When WTiNbVO8 (space group Pm) is calculated with GGA-PBEsol (remark: doubtful: the cell and its end members may not have kept one structure), the enthalpy of mixing ΔH_mix from the Pm end members WTiV2O8 and WTiNb2O8 is 1.481 meV atom⁻¹.